{"formula": "Sn2SiGeO8", "sg": "Immm", "xc": "PBEsol", "average ε∞": 4.346}
{"formula": "NiAs-type CrTe", "case": "(10-10) facet, d_slab = 14.0 Å", "xc": "revPBE", "magnetic moment [μB per atom]": 1.87}
{"formula": "α-PbO2-type GeO2", "case": "(100) facet, d_slab = 8.8 Å", "xc": "PBE", "ionization potential [eV]": 8.37}
{"formula": "GaPtFeMn", "sg": "F-43m", "xc": "PBE", "DOS near EF (about ±0.2 eV) [states/eV per atom]": 0.709, "Fermi velocity averaged over the Fermi surface [10⁵ m/s]": 1.846, "spin polarization near the Fermi level [%]": 59.63, "GH [GPa]": 53.03, "polycrystalline Young's modulus (Hill) [GPa]": 145.4, "stiffness matrix element C11 [GPa]": 209.4}
{"formula": "B1 LiH", "case": "mercury substituting for lithium (Hg_Li), site fraction 1/27", "xc": "PBEsol", "remark": "doubtful", "cell spin magnetic moment [μB]": 0.926}
{"formula": "Ni4Pd3Ge4Si", "sg": "Fmm2", "case": "indium substituting for palladium (In_Pd) (site 1 of 2), site fraction 1/6", "xc": "MACE-MPA-0 (machine-learned potential)", "substitutional energy [eV]": 1.25}
{"formula": "Na2SeO", "sg": "P4/mmm", "xc": "PBE", "average volume per atom [Å^3/atom]": 16.6}
{"formula": "ordered Zr0.25Hf0.75O2", "sg": "P2/m", "case": "neutral oxygen-site vacancy (V_O) (site 2 of 4), 24-atom simulation cell, with respect to the elemental phases", "xc": "PBE", "E_f [eV]": 6.88}
{"formula": "tetragonal HfO2", "case": "(100) facet, d_slab = 10.8 Å", "xc": "PBE", "surface energy γ [J/m²]": 1.00}
{"formula": "Cu3In2ScO6", "sg": "C2/m", "xc": "PBEsol", "remark": "doubtful", "static dielectric constant": 10.6}
{"formula": "Al3AuLa", "sg": "I4mm", "case": "(100) facet, d_slab = 8.8 Å", "xc": "PBE", "average nearest-neighbor distance [Å]": 2.724, "vertical distance between the film's topmost and bottommost nuclei [Å]": 6.844, "minimum interatomic distance [Å]": 2.510}
{"formula": "SnSi2", "sg": "I41/amd", "case": "(110) surface, 5.2 Å film", "xc": "LDA", "work function [eV]": 4.47}
{"formula": "ZrSSe", "sg": "P3m1", "xc": "PBE+D3(BJ)", "average volume per atom [Å^3/atom]": 23.1}
{"formula": "ordered GaP0.5As0.5", "sg": "P3m1", "case": "(11-20) facet, d_slab = 7.8 Å", "xc": "HSE06@PBE", "ionization potential [eV]": 5.72}
{"formula": "Sr2HfSnO6", "sg": "I4/m", "case": "(100) surface, 5.7 Å film", "xc": "MACE-MPA-0 (machine-learned potential)", "surface energy γ [J/m²]": 1.03}
{"formula": "PdAs2", "sg": "Pa-3", "xc": "LDA", "formation enthalpy [eV/atom]": -0.38}
{"formula": "tetragonal WPbO4", "case": "nitrogen substituting for oxygen (N_O), site fraction 1/16", "xc": "PBEsol", "substitutional energy [eV]": 4.86}
{"formula": "WTaSe4", "sg": "P-6m2", "case": "neutral selenium-site vacancy (V_Se) (next to 3 Ta), calculated in a cell of 24 atoms", "xc": "PBE+D3(BJ)", "avg. 1NN radial relaxation around the defect (+ outward, − inward) [Å]": -0.113, "maximum atomic displacement in the host lattice [Å]": 0.143}
{"formula": "Hf4NbN5", "sg": "R-3m", "xc": "PET-OMAD-S (machine-learned potential)", "bulk modulus K [GPa]": 255}
{"formula": "CrTiC2", "sg": "R-3m", "case": "neutral chromium antisite on the titanium site (Cr_Ti), calculated in a cell of 28 atoms", "xc": "PBEsol", "remark": "doubtful", "avg. 1NN radial relaxation around the defect (+ outward, − inward) [Å]": -0.036, "maximum atomic displacement in the host lattice [Å]": 0.075}
{"formula": "InAl3", "sg": "P63/mmc", "case": "(0001) surface, 12.8 Å film", "xc": "PBE", "theoretical VBM–CBM gap [eV]": 0.00}
{"formula": "B20 MnSi", "case": "(001) facet, d_slab = 9.0 Å", "xc": "PW91", "DOS near EF (about ±0.2 eV) [states/eV per atom]": 0.545, "spin polarization near the Fermi level [%]": -39.16, "largest atomic spin magnetic moment [μB]": 2.734}
{"formula": "ZrO2", "sg": "P42/nmc", "case": "(100) surface, 7.2 Å film", "experiment": "ZrO2 (tetragonal, P42/nmc): mean surface energy = 0.9 J/m² (powder, nanostructure, surface enthalpy, nanocrystalline, area from XRD crystallite size, oxide melt solution calorimetry)", "xc": "PW91", "remark": "doubtful: it includes the strain energy of another functional's geometry", "surface energy γ [J/m²]": 1.02}
{"formula": "K2NiF4-type RuBa2O4", "sg": "I4/mmm", "case": "(001) facet, d_slab = 20.0 Å", "xc": "LDA", "theoretical VBM–CBM gap [eV]": 0.00}
{"formula": "MoTiSe2Te2", "sg": "P-6m2", "case": "bromine substituting for selenium (Br_Se), ε_biaxial = -0.8%, strain plane (0001) in the ordered-cell basis, doping level 1/8", "xc": "LDA", "remark": "doubtful: it includes the strain energy of another functional's geometry", "substitutional energy [eV]": 0.68}
{"formula": "3R-MoSe2", "sg": "R3m", "case": "ultrathin sheet, 2 layers thick", "xc": "optB88-vdW", "ionization potential [eV]": 5.24}
{"formula": "In3ScY2N6", "sg": "C2", "case": "carbon substituting for nitrogen (C_N) (site 3 of 3), C doping level: 16.7%", "xc": "PBEsol", "unit-cell edge length a [Å]": 5.839, "cell length b [Å]": 9.912, "c lattice constant [Å]": 5.844, "average bond length at the dopant site (6 nearest neighbors) [Å]": 2.383, "per-atom volume change ΔV/V0 [%]": 1.820}
{"formula": "SnTiS4", "sg": "P2/m", "xc": "optB88-vdW", "DOS near EF (about ±0.4 eV) [states/eV per atom]": 0.203}
{"formula": "ordered Sn0.125Ge0.625Si0.25", "sg": "R3m", "case": "antimony substituting for silicon (Sb_Si) (next to 1 Si and 3 Sn), Sb doping level: 25%", "xc": "PBE", "unit-cell edge length a [Å]": 4.126, "c lattice constant [Å]": 41.49, "average bond length at the dopant site (4 nearest neighbors) [Å]": 2.795, "per-atom volume change ΔV/V0 [%]": 4.510}
{"formula": "Sr2PbO4-type SnCd2O4", "case": "(010) facet, d_slab = 9.9 Å", "xc": "PBEsol", "theoretical VBM–CBM gap [eV]": 0.68}
{"formula": "PtIr7", "sg": "Cmmm", "xc": "PBEsol", "DOS near EF (about ±0.4 eV) [states/eV per atom]": 1.022}
{"formula": "In3P2As", "sg": "Imm2", "xc": "LDA", "remark": "doubtful: the gap is so narrow that the bands may be inverted", "directionally averaged hole effective mass (harmonic mean) [m0]": 0.054}